Simulation summary

Pb2SiGe3 in Cm; mBEEF; density of states within about 0.2 eV of the Fermi level 0.080 states/eV per atom
Cu5Nb in F-43m, pressure: 6 GPa; PBEsol+SOC; density of states within about 0.2 eV of the Fermi level 0.475 states/eV per atom
VNi5 in P4/mmm; r2SCAN+SOC; density of states within about 0.2 eV of the Fermi level 1.093 states/eV per atom; largest spin moment on one atom 0.787 μB; largest orbital moment on one atom, in size 0.051 μB
Sc2GeTe in R-3m; r2SCAN; density of states within about 0.2 eV of the Fermi level 0.138 states/eV per atom; Drude plasma energy (mean over directions) 2.140 eV; Drude plasma energy (in the basal plane) 2.181 eV; Drude plasma energy (along c) 2.054 eV; resistivity times mean free path, ρλ (mean over directions) 61.80 10⁻¹⁶ Ω m²; resistivity times mean free path, ρλ (in the basal plane) 59.81 10⁻¹⁶ Ω m²
Ru2TiHf in Fm-3m, (001) in-plane biaxial strain of -1.2%; PBEsol; density of states within about 0.2 eV of the Fermi level 0.222 states/eV per atom; mean Fermi velocity 4.617 10⁵ m/s; energy relative to the unstrained cell 6.428 meV/atom; mean in-plane stress, positive in tension -5.596 GPa
TiIr2Au in P4/mmm, on the lattice of TiIr2Cu; PBEsol; density of states within about 0.2 eV of the Fermi level 0.539 states/eV per atom; mean Fermi velocity 4.493 10⁵ m/s; Drude plasma energy (mean over directions) 5.038 eV; Drude plasma energy (in the basal plane) 5.242 eV; Drude plasma energy (along c) 4.603 eV; resistivity times mean free path, ρλ (mean over directions) 10.12 10⁻¹⁶ Ω m²
Ga2Ir2Gd in I4/mmm, uniaxial strain ∥ [001]: -1%; PBEsol; density of states within about 0.2 eV of the Fermi level 0.516 states/eV per atom; spin polarisation near the Fermi level -14.56 %; largest spin moment on one atom 7.026 μB; energy relative to the unstrained cell 0.724 meV/atom; uniaxial stress, positive in tension -1.450 GPa
Sr2AuGe in Amm2; WC; density of states within about 0.2 eV of the Fermi level 0.639 states/eV per atom; mean Fermi velocity 3.367 10⁵ m/s
NiRh2YB in P4/mmm; r2SCAN-L; density of states within about 0.2 eV of the Fermi level 0.069 states/eV per atom
TiNb2Mg in P4/mmm, same cell size and shape as MgZr2Ti; r2SCAN-L; density of states within about 0.2 eV of the Fermi level 1.513 states/eV per atom; mean Fermi velocity 1.891 10⁵ m/s
AgGeNO in Pmmn; WC; density of states within about 0.2 eV of the Fermi level 0.163 states/eV per atom
Nb2VRh in P4/mmm; rVV10; density of states within about 0.2 eV of the Fermi level 0.954 states/eV per atom; mean Fermi velocity 2.850 10⁵ m/s